First-principles data

RbNaTiGeO5 in Aem2, #39 by HSE -> calculated lowest direct bandgap 4.95 eV, calculated E_g (with SOC) 4.82 eV
PdBi3 in R-3m, #166 by r²SCAN -> heat of formation -0.11 eV atom⁻¹
CaB6 (111) surface in Pm-3m, #221 by r2SCAN+rVV10 -> workfunction 4.70 eV; vs expt.: CaB6 (Pm-3m): work function 2.86 eV (Richardson constant 2.6 A/cm2K2)
InNb8O14 in Pbam, #55 by r²SCAN -> calculated density 6.28 g/cm³, signed distance to the hull of all other phases (positive above) 42 meV atom⁻¹, atomisation energy per atom 6.61 eV atom⁻¹, electronic density of states at the Fermi level N(E_F) 0.13 per eV per atom
Mg4Fe7In(SO4)8F8 in P-1, #2 by r2SCAN+U (remark: the magnetic order is undecided) -> magnetic moment 0.08 Bohr magnetons per atom
Li2SrC3 in I4/mmm, #139, reaction: uptake_O2 by the RPA on a reaction (on r2SCAN's orbitals) -> RPA-calculated energy liberated on incorporation of O2 11.10 eV per molecule
PdHf2Te4 in P-3m1, #164 by r2SCAN+rVV10 -> calculated density 8.72 g/cm³, signed distance to the hull of all other phases (positive above) 105 meV atom⁻¹, atomisation energy per atom 4.77 eV atom⁻¹, electronic density of states at the Fermi level N(E_F) 0.23 per eV per atom
Ag2Pd2O7 in Fd-3m, #227 by r2SCAN, harmonic -> lowest zone-center optical phonon frequency from r2SCAN (imaginary modes shown as negative) 114 cm^-1, highest Γ-point phonon frequency without LO-TO splitting (r2SCAN) 695 cm^-1, softest cell-doubling zone-boundary phonon in r2SCAN (imaginary frequencies given as negative) 61 cm^-1, softest unstable phonon frequency calculated with the r2SCAN functional (negative, or 0 if there is none) 0 cm^-1, r²SCAN maximum phonon frequency ω_max 714 cm^-1, r²SCAN mean phonon frequency 347 cm^-1
Cs3Pt2Se4 in C2/c, #15 by GGA-PBEsol -> calculated density 5.86 g/cm³, signed distance to the hull of all other phases (positive above) 44 meV atom⁻¹, electronic density of states at the Fermi level N(E_F) 0.80 per eV per atom
CsBa2AgHg2Te2Se2F2 in Cm, #8 by r²SCAN -> cell volume per atom 29.6 A^3/atom
Mg4N2S in Pnma, #62 by r2SCAN+rVV10 -> calculated density 2.88 g/cm³, signed distance to the hull of all other phases (positive above) 45 meV atom⁻¹, atomisation energy per atom 3.97 eV atom⁻¹
Ti13Nb2Al3Sb9 in P63/mcm by r²SCAN -> heat of formation -0.52 eV atom⁻¹
Y11AgTa4O28 in P2 by r2SCANh -> heat of formation -3.48 eV atom⁻¹
L12 NbRh3 (221) surface by r²SCAN -> workfunction 4.52 eV
CsBaSr2Ge4 in Cmm2, #35 by r²SCAN (remark: the magnetic order is undecided) -> magnetic moment 0.03 Bohr magnetons per atom
Re3Pt4 (10-11) surface in P6_3/m, #176 by r²SCAN -> workfunction 4.97 eV
CsNiAl2Si in P4/nmm, #129 by r2SCAN+rVV10 -> calculated density 4.30 g/cm³, signed distance to the hull of all other phases (positive above) 111 meV atom⁻¹, atomisation energy per atom 3.88 eV atom⁻¹, electronic density of states at the Fermi level N(E_F) 0.21 per eV per atom
ScNb2N3 in C2/m, #12 by r²SCAN -> heat of formation -1.55 eV atom⁻¹
LiSr4CuSe2F6 in P-4m2, #115 by the study of doping limits (r2SCAN, against HSE06's band edges) -> E_CBM − E_pin for n-type doping 2.08 eV
PbBi2O4 in P2, #3 by HSE -> calculated lowest direct bandgap 2.70 eV
Ba2CaH6 in Fm-3m, #225 by r²SCAN -> modulus of rigidity (G) 16 GPa, Young's modulus of elasticity 40 GPa
LiGa4Al12As16 in I-43m, #217 by r²SCAN -> heat of formation -0.55 eV atom⁻¹
Ba2Bi (110) surface in I4/mmm, #139 by GGA-PBEsol -> surface formation energy 0.47 J m⁻²
PbMnTeO6 (0001) surface in P312, #149, on: cation by r2SCAN+U -> energy of adsorption of H2O at a metal or metalloid ion site -0.69 eV